DFT results

the Boltzmann equation for a metal (on r2SCAN's electron-phonon coupling, with PBEsol's spin-orbit correction) gives HfTaN [P3m1] (spin-orbit: if heavy) a phonon-limited electrical resistivity at room temperature (r2SCAN, including any spin-orbit correction) of 21.55 μΩ-cm, a lowest principal value of ρe-ph at room temperature from r2SCAN with any correction for spin-orbit interaction of 15.53 μΩ-cm, a maximum-to-minimum directional resistivity ratio from r2SCAN with any spin-orbit coupling correction of 1.72, an electronic mean free path ℓ at room temperature from r²SCAN, with any spin–orbit coupling correction included of 13.9 nm, a Drude scattering time τ at room temperature of 20.2 fs and a r2SCAN square-wire resistivity ρ (w = 8 nm, T = 300 K, any SOC correction included) of 42.2 μΩ-cm. DFT-HSE06 gives ScRhSe₃ [R3c] a theoretical energy band gap of 0.49 eV. r2SCAN+rVV10 predicts that DySb2AsSe6 [P21/m] has a formation energy per atom of -0.69 eV per atom. DFT-r2SCAN gives CaHfGe₂S₆ [R3] a compression modulus of 25 GPa. DFT-r2SCAN predicts that germanium arsenide (GeAs) [Cmcm] has a formation energy per atom of 0.20 eV per atom. r2SCAN+rVV10 gives CdIn₂Cl₆ [R3] a mean atomic volume of 27.5 Å^3/atom. anisotropic Eliashberg theory in PBEsol predicts that TiV₂C₃ [P3̄m1] has an anisotropic Eliashberg Tc of 9.9 K. DFT-r2SCAN gives gallium (Ga) [Cmce] (spin-orbit: if heavy) a r2SCAN square-wire resistivity ρ (w = 8 nm, T = 300 K, any SOC correction included) of 15.6 μΩ-cm. DFT-r2SCAN gives Ni6Fe3S8 [R3m] a compression modulus of 81 GPa. DFT-r2SCAN predicts that NaSi₂As₃ [Cc] has a mean atomic volume of 23.2 Å^3/atom. DFT-r2SCAN predicts that Y₃Mg₄In₇Sn₄N₁₈ [P3] has a formation energy per atom of -0.53 eV per atom. DFT-HSE06 predicts that Cs₄ZnBeSn₂Te₈ [Cc] has a theoretical min. direct gap of 1.15 eV.